| crystal | system | method | remark | result |
|---|---|---|---|---|
| H-terminated Si(100)-(2×1) (one H per dimer atom) | band of the rock of CH3 bonded to N (the 2nd highest in wavenumber of 3 such; 2 modes per cell) at the reacting site after the step Si-H* + HfCp(NMe2)3 → Si-Hf(C5H5)(NMe2)2* + HNMe2, 1.2 nm² cell | PBEsol | not checked against measurements; the product may have lower forms; rough, from few k-points | in-plane IR intensity per cell (x + y) 0.8 km/mol |
| α-cristobalite SiO$_{2}$(101) at a coverage of 4.9 NH$_{2}$ nm⁻² | band of the antisymmetric C-H stretch of CH3 bonded to C (5 modes per cell) at the reacting site after the step N-H* + Hf(NEtMe)4 → N-Hf(NEtMe)3* + HNEtMe, 1.6 nm² cell | PBEsol | not checked against measurements; one of several forms of this termination; the product may have lower forms | surface-normal component of the infrared intensity per cell 25 km/mol |
| OH-terminated α-Al$_{2}$O$_{3}$(0001) with 15.3 bridging OH nm⁻² | band of the rock of CH3 bonded to Si (mixed with the bend of OH bonded to two Al; the highest in wavenumber of 3 such; 3 modes per cell) at the reacting site after the step O-H* + SiMe3Cl → O-SiMe3* + HCl, 1.4 nm² cell | HSE06-D3(BJ) | not checked against measurements; the product may have lower forms | surface-normal component of the infrared intensity per cell 19 km/mol |
| β-Si$_{3}$N$_{4}$(0001) surface terminated with 6.0 NH$_{2}$ and 6.0 NH per nm² | band of the antisymmetric C-H stretch of CH3 bonded to O (5 modes per cell) at the reacting site after the step N-H* + Hf(OMe)4 → N-Hf(OMe)3* + MeOH, 1.5 nm² cell | r²SCAN+rVV10 | not checked against measurements; the product may have lower forms | surface-normal component of the infrared intensity per cell 65 km/mol |
| hydroxylated m-HfO$_{2}$($\bar{1}$11) with 2.3 terminal and 2.3 bridging OH groups per nm² | band of the skeletal bend at Hf bonded to F and six O (mixed with the W-O stretch of O bonded to three Hf and W; the highest in wavenumber of 4 such; one mode per cell) at the reacting site after the step O-H* + WF6 → O-WF5* + HF, 1.3 nm² cell | rev-vdW-DF2 | not checked against measurements; the product may have lower forms | surface-normal component of the infrared intensity per cell 130 km/mol |